{"compound": "bilayer of H-WSTe (S-W-Te from the bottom) on H-WSTe (Te-W-S from the bottom) in AbA AbA stacking", "system": "sites lettered from the bottom, anions in capitals", "method": "HSE06-D3(BJ) on r²SCAN+rVV10 geometries", "remark": "not checked against measurements; sensitive to the layer spacing, which this method didn't relax", "total energy relative to the AbA BcB configuration [meV per unit cell]": 148.39}